amorphous InGaZnO4 of low density (5.24 g/cm³), Ga atom (bonded to 4 O; 3.89 Å from the defect) at an O vacancy holding one H (charge +1; as H on metal; the missing O was bonded to 1 Ga and 2 Zn; nearest metals Ga at 1.6 Å, Zn at 2.0 Å, Zn at 2.1 Å, Zn at 3.4 Å and Ga at 3.6 Å) by r2SCAN meta-GGA (remark: not checked against measurements; a learned potential made the glass; without the cell's charged background, about 0.2 eV higher per unit of positive charge; with the core hole its sign may differ) → Ga 1s binding energy shift in the initial-state approximation, relative to the Ga mean in the pristine film -0.09 eV, change in the atom's initial-state Ga 1s binding energy on introducing the defect 0.03 eV